First-principles data

With r²SCAN, we obtain for an In atom (bonded to 5 O; 3.51 Å from the defect) at interstitial H (charge +1; as a hydroxyl; nearest metals Zn at 2.4 Å, In at 2.6 Å, Ga at 2.6 Å, In at 2.8 Å and In at 3.1 Å) in a-In–Ga–Zn–O with cation ratio In:Ga:Zn = 5:1:3 (remark: not checked against measurements; a learned potential made the glass; without the cell's charged background, about 0.2 eV higher per unit of positive charge; with the core hole its sign may differ) an initial-state In 1s core-level binding energy shift relative to the In average in the defect-free film of -0.13 eV and an initial-state In 1s core-level binding energy shift relative to the same atom in the defect-free structure of 0.06 eV. With r²SCAN, we obtain for an In atom (bonded to 5 O; 3.92 Å from the defect) at interstitial H (charge -1; as a hydroxyl; nearest metals In at 2.5 Å, In at 2.5 Å, In at 2.8 Å, Zn at 2.8 Å and In at 3.0 Å) in a-InGaZnO4 (cooling rate 270 K/ps) (remark: not checked against measurements; a learned potential made the glass; metals trap two of the electrons, and in HSE06 such forms are almost never as stable as charge +1; without the cell's charged background, about 0.2 eV higher per unit of positive charge; with the core hole its sign may differ) an initial-state In 1s core-level binding energy shift relative to the In average in the defect-free film of 0.00 eV and an initial-state In 1s core-level binding energy shift relative to the same atom in the defect-free structure of -0.41 eV.